Computed values

[B2GP-PLYP-D3(BJ)//ωB97X-D3(BJ)] the gas-phase dissociative ionization e⁻ + WOCl2 → WOCl⁺ + Cl + 2 e⁻ (remark: not checked against measurements; a ground state's spin is unsure): thermochemical threshold energy at 0 K = 13.11 eV
[r2SCAN] amorphous Ga-Zn mixed oxide with a molar Ga-to-Zn ratio of 1:2, O atom (bonded to 1 Ga and 2 Zn; 2.75 Å from the defect) at an O vacancy (charge 0; the missing O was bonded to 4 Zn; nearest metals Zn at 1.5 Å, Zn at 1.5 Å, Zn at 1.8 Å, Ga at 2.9 Å and Zn at 3.0 Å) (remark: not checked against measurements; a learned potential made the glass; with the core hole its sign may differ): initial-state O 1s binding-energy shift (relative to its element's mean in the defect-free film) = -0.69 eV, initial-state O 1s binding-energy shift (relative to the same atom without the defect) = -0.17 eV
[LC-ωPBE-D3(BJ)/SMD//B3LYP-D4 with no outer waters] aqueous conversion of [Pb(NH3)2(H2O)2]²⁺ (distorted seesaw, singlet) to [Pb(NH3)2(H2O)]²⁺ (trigonal pyramidal, singlet), water in the balanced reaction taken as liquid (remark: not checked against measurements): standard Gibbs energy change at 25 °C = 0.2 kJ/mol
[HSE06] SiO2 on 4H-SiC(0001) and (000-1), Si atom (bonded to 4 C at 1.84 to 1.92 Å; bonded to the added C; 3.2 Å into the 4H-SiC from the interface at the Si face (0001) of 4H-SiC) at interstitial C (charge +1; spin moment 1 μB; 4.3 Å into the 4H-SiC from the interface at the Si face (0001) of 4H-SiC) in a stack (remark: one small model of the interface): intrinsic-atomic-orbital (IAO) charge of Si (ground state) = 1.11 e